Simulation summary

| formula | space group | system | theory | remark | formation energy [eV] |
|---|---|---|---|---|---|
| TiWCo3Al3 | P-4m2 | neutral Co vacancy (next to 4 Al, 4 Co and 4 W), 32-atom cell, from the pure elements | hybrid DFT (HSE06) | doubtful: it includes the strain energy of another functional's geometry | 2.5 |
| CsB3H8 | Cmcm | V_{B} (q = 0) (5-fold site), 72-atom host supercell, chemical potentials taken from the elemental phases | DFT-PBEsol | doubtful: a label or description may not fit the structure that was computed | 2.4 |
| SrNb7O9 | P4/mmm | V_{Nb} (q = 0) (site 1 of 3), 34-atom host supercell, chemical potentials taken from the elemental phases | DFT (r2SCAN) | - | 1.5 |
| CdSn2I6 | C2/m | V_{I} (q = 0) (next to 2 Cd and 1 Sn), 27-atom host supercell, chemical potentials taken from the elemental phases | PET-OMAD-S (machine-learned potential) | doubtful: it includes the strain energy of another functional's geometry | 2.2 |